Computed values

## CsInBr₂ (R3̄m)
DFT-PBEsol results
stiffness matrix element C33: 19.93 GPa
stiffness matrix element C44: 11.39 GPa
Poisson's ratio (Hill): 0.342
longitudinal wave speed c_L in a polycrystal: 2.409 km/s
polycrystalline transverse sound velocity: 1.182 km/s
Debye temperature from elastic constants: 115.4 K

## ScY₂Ga₂N₅ (R3m)
DFT-PBEsol results
stiffness matrix element C33: 274.9 GPa
stiffness matrix element C44: 3.42 GPa
Poisson's ratio (Hill): 0.419

## SrCaNI (R3̄m)
DFT (LDA) results
stiffness matrix element C33: 103.6 GPa
stiffness matrix element C44: 32.44 GPa
Poisson's ratio (Hill): 0.246
longitudinal wave speed c_L in a polycrystal: 4.676 km/s
polycrystalline transverse sound velocity: 2.714 km/s
Debye temperature from elastic constants: 314.3 K

## Zr₄RuCu (P4/mmm)
DFT-PBEsol results
stiffness matrix element C33: 177.8 GPa
stiffness matrix element C44: 63.90 GPa
Drude ħω_p (rms average over x, y and z): 4.050 eV
basal-plane Drude plasma energy ħω_p: 4.585 eV
Drude plasma energy ħω_p along the c axis: 2.678 eV
product of resistivity and electron mean free path, averaged over directions: 13.50 10⁻¹⁶ Ω m²

## Au₂PdZn (P4/mmm)
SOGGA results
stiffness matrix element C33: 190.8 GPa
stiffness matrix element C44: 80.83 GPa
Poisson's ratio (Hill): 0.400
longitudinal wave speed c_L in a polycrystal: 3.845 km/s
polycrystalline transverse sound velocity: 1.569 km/s
Debye temperature from elastic constants: 213.3 K

## SrSnF₆ (P312)
DFT-PBEsol results
stiffness matrix element C33: 59.18 GPa
stiffness matrix element C44: 32.21 GPa
Poisson's ratio (Hill): 0.289
longitudinal wave speed c_L in a polycrystal: 3.320 km/s
polycrystalline transverse sound velocity: 1.809 km/s
Debye temperature from elastic constants: 232.1 K

## Hf₄RuCo (I422)
DFT-PBEsol results
stiffness matrix element C33: 233.6 GPa
stiffness matrix element C44: 34.37 GPa
Poisson's ratio (Hill): 0.383

## PbGe₇ (I4̄2m)
GFN1-xTB (tight binding) results
stiffness matrix element C33: 93.23 GPa
stiffness matrix element C44: 34.31 GPa
Poisson's ratio (Hill): 0.308
longitudinal wave speed c_L in a polycrystal: 4.256 km/s
polycrystalline transverse sound velocity: 2.240 km/s
Debye temperature from elastic constants: 251.5 K

## Hf₂Au₂CuZnAl₂ (P4̄m2)
DFT-PBEsol results
stiffness matrix element C33: 172.1 GPa
stiffness matrix element C44: 40.22 GPa
Poisson's ratio (Hill): 0.399
longitudinal wave speed c_L in a polycrystal: 3.975 km/s
polycrystalline transverse sound velocity: 1.628 km/s
Debye temperature from elastic constants: 215.7 K

## Ca₄MgAg (P4/mmm)
DFT-PBEsol results
stiffness matrix element C33: 34.51 GPa
stiffness matrix element C44: 16.66 GPa
Drude ħω_p (rms average over x, y and z): 4.302 eV
basal-plane Drude plasma energy ħω_p: 4.444 eV
Drude plasma energy ħω_p along the c axis: 4.003 eV
product of resistivity and electron mean free path, averaged over directions: 14.52 10⁻¹⁶ Ω m²

## Pd₅Co (P4/mmm)
DFT-PBEsol results
remark: not the ground state
stiffness matrix element C33: 267.4 GPa
stiffness matrix element C44: 98.09 GPa
frequency of the highest optical mode at Γ in the computed cell: 252.6 cm-1
maximum spin magnetic moment on a single atom: 2.068 μ_B
Poisson's ratio (Hill): 0.340
longitudinal wave speed c_L in a polycrystal: 5.105 km/s

## CsPbBiBr₆ (P312)
DFT-PBEsol results
stiffness matrix element C33: 7.46 GPa
stiffness matrix element C44: 4.34 GPa
Poisson's ratio (Hill): 0.365
longitudinal wave speed c_L in a polycrystal: 1.709 km/s
polycrystalline transverse sound velocity: 0.787 km/s
Debye temperature from elastic constants: 75.14 K

## LaRuNiP2 (I-4m2)
DFT-HSE06 results
stiffness matrix element C33: 162.4 GPa
stiffness matrix element C44: 37.12 GPa
Poisson's ratio (Hill): 0.322
longitudinal wave speed c_L in a polycrystal: 5.332 km/s
polycrystalline transverse sound velocity: 2.732 km/s
Debye temperature from elastic constants: 356.5 K

## HfAu₆Ga (P4/mmm)
DFT-PBEsol results
stiffness matrix element C33: 160.1 GPa
stiffness matrix element C44: 34.13 GPa
Poisson's ratio (Hill): 0.450
longitudinal wave speed c_L in a polycrystal: 3.164 km/s
polycrystalline transverse sound velocity: 0.954 km/s
Debye temperature from elastic constants: 124.8 K

## MgLa₃Y₂ (P4/mmm)
DFT-r2SCAN results
remark: doubtful: it relaxed to a cell whose proportions differ from the given one's by over 8%
stiffness matrix element C33: 36.93 GPa
stiffness matrix element C44: 27.66 GPa
Drude ħω_p (rms average over x, y and z): 3.148 eV
basal-plane Drude plasma energy ħω_p: 3.574 eV
Drude plasma energy ħω_p along the c axis: 2.044 eV
product of resistivity and electron mean free path, averaged over directions: 15.61 10⁻¹⁶ Ω m²

## Mg₄HgO₅ (I4/m)
DFT-PBEsol results
stiffness matrix element C33: 244.8 GPa
stiffness matrix element C44: 99.60 GPa
Poisson's ratio (Hill): 0.271
longitudinal wave speed c_L in a polycrystal: 6.542 km/s
polycrystalline transverse sound velocity: 3.668 km/s
Debye temperature from elastic constants: 554.9 K

## La3Mg2Ga (P-3m1)
DFT-PBEsol results
stiffness matrix element C33: 95.36 GPa
stiffness matrix element C44: 20.56 GPa
Poisson's ratio (Hill): 0.259
longitudinal wave speed c_L in a polycrystal: 3.761 km/s
polycrystalline transverse sound velocity: 2.144 km/s
Debye temperature from elastic constants: 233.6 K

## LaPt₂Al₂ (P4/mmm)
DFT-PBEsol results
stiffness matrix element C33: 268.1 GPa
stiffness matrix element C44: 48.88 GPa
Drude ħω_p (rms average over x, y and z): 5.759 eV
basal-plane Drude plasma energy ħω_p: 6.565 eV
Drude plasma energy ħω_p along the c axis: 3.650 eV
product of resistivity and electron mean free path, averaged over directions: 9.705 10⁻¹⁶ Ω m²

## HfZrN₂O (I4mm)
DFT-r2SCAN results
stiffness matrix element C33: 282.4 GPa
stiffness matrix element C44: 20.09 GPa
Poisson's ratio (Hill): 0.380
longitudinal wave speed c_L in a polycrystal: 6.110 km/s
polycrystalline transverse sound velocity: 2.687 km/s
Debye temperature from elastic constants: 348.0 K

## Ba₂Al₂Se₅ (P3̄m1)
vdW-DF3-opt1 results
stiffness matrix element C33: 86.48 GPa
stiffness matrix element C44: 26.41 GPa
Poisson's ratio (Hill): 0.391

## Rb3NbO4 (I4/mmm)
DFT-r2SCAN results
stiffness matrix element C33: 82.97 GPa
stiffness matrix element C44: 24.25 GPa
Poisson's ratio (Hill): 0.288
longitudinal wave speed c_L in a polycrystal: 4.725 km/s
polycrystalline transverse sound velocity: 2.579 km/s
Debye temperature from elastic constants: 324.3 K

## MoTa₂W₃ (P4/mmm)
DFT-PBEsol results
stiffness matrix element C33: 468.4 GPa
stiffness matrix element C44: 112.4 GPa
Drude ħω_p (rms average over x, y and z): 7.161 eV
basal-plane Drude plasma energy ħω_p: 7.331 eV
Drude plasma energy ħω_p along the c axis: 6.807 eV
product of resistivity and electron mean free path, averaged over directions: 8.822 10⁻¹⁶ Ω m²

## CuNb₂Sb₃ (P4̄m2)
DFT (LDA) results
stiffness matrix element C33: 257.5 GPa
stiffness matrix element C44: 88.94 GPa
Poisson's ratio (Hill): 0.251
longitudinal wave speed c_L in a polycrystal: 5.355 km/s
polycrystalline transverse sound velocity: 3.088 km/s
Debye temperature from elastic constants: 383.2 K

## La₄In₃Ga (R3̄m)
DFT-PBEsol results
stiffness matrix element C33: 113.4 GPa
stiffness matrix element C44: 20.38 GPa
Poisson's ratio (Hill): 0.320
longitudinal wave speed c_L in a polycrystal: 3.478 km/s
polycrystalline transverse sound velocity: 1.790 km/s
Debye temperature from elastic constants: 195.3 K